Simulation summary

HSE06 ΔSCF on r2SCAN+rVV10 geometries run on a-InGaZnO4 functionalized with OH at 6.9 groups/nm², Cl atom (in Cl2Si; bonded to Si; one of 2 alike) of the adsorbed product of the step O-H* + O-SiCl3* → (O)2SiCl2* + HCl (earlier: SiCl4 binds at O-H and loses Cl as HCl), surface coverage 0.86 nm⁻² (remark: not checked against measurements; one small patch, and a learned potential made the glass; the surface is metastable, as it has a lower form; the product may have lower forms) finished: EB(Cl 2p3/2) − EB(Cl 2p3/2, Cl bonded to Si in SiCl4 gas) = -1.83 eV